DFT results

Formula  Space group  Method  Result
monoclinic Sc6C3S  P2_1/m  r²SCAN  minimum Sc–C interatomic distance 2.22 Å; minimum Sc–S interatomic distance 2.67 Å
tetragonal BaZn2Ge2  P4/nmm  r²SCAN  minimum Zn–Ge interatomic distance 2.58 Å; minimum Ba–Ge interatomic distance 3.42 Å
PbHBrF2  P21/m  r²SCAN  minimum H–F interatomic distance 0.98 Å; minimum Pb–F interatomic distance 2.57 Å; minimum Pb–Br interatomic distance 2.99 Å
tetragonal Hf3FePd12  P4/mmm  r²SCAN  minimum Fe–Pd interatomic distance 2.75 Å; smallest palladium–palladium separation d_min 2.75 Å; minimum Hf–Pd interatomic distance 2.76 Å
monoclinic Y4Pd2In5  P2/m  r²SCAN  smallest palladium–palladium separation d_min 2.81 Å; minimum Pd–In interatomic distance 2.88 Å; minimum Y–Pd interatomic distance 2.88 Å; smallest indium–indium separation d_min 2.99 Å
monoclinic CsRb(SH)2  Pm  r2SCAN+rVV10  minimum H–S interatomic distance 1.35 Å; minimum Cs–S interatomic distance 3.45 Å; minimum Rb–S interatomic distance 3.50 Å
trigonal KNaCeCl6  P-31c  r2SCAN+rVV10  minimum Ce–Cl interatomic distance 2.63 Å; minimum Na–Cl interatomic distance 2.77 Å; minimum K–Cl interatomic distance 3.09 Å
monoclinic Na2CaPuBr8  P2/m  r2SCAN+U  minimum Pu–Br interatomic distance 2.76 Å; minimum Ca–Br interatomic distance 2.79 Å; minimum Na–Br interatomic distance 2.83 Å
LiEu2(CN2)I3  Fd-3m  r²SCAN  minimum C–N interatomic distance 1.23 Å; minimum Eu–N interatomic distance 2.60 Å; minimum Li–I interatomic distance 2.92 Å
CrAg3Au12  P4/mmm  r²SCAN  smallest gold–gold separation d_min 2.87 Å; minimum Cr–Au interatomic distance 2.87 Å; minimum Ag–Au interatomic distance 2.91 Å
monoclinic Gd3CoNi  C2/m  r²SCAN  minimum Co–Ni interatomic distance 2.51 Å; minimum Gd–Co interatomic distance 2.80 Å; minimum Gd–Ni interatomic distance 2.82 Å
monoclinic C24H30CdN4O10S2  C2  r2SCAN+rVV10  minimum N–H interatomic distance 1.01 Å; minimum H–C interatomic distance 1.08 Å; minimum C–O interatomic distance 1.25 Å; smallest carbon–carbon separation d_min 1.38 Å; minimum O–S interatomic distance 1.44 Å; minimum Cd–O interatomic distance 2.23 Å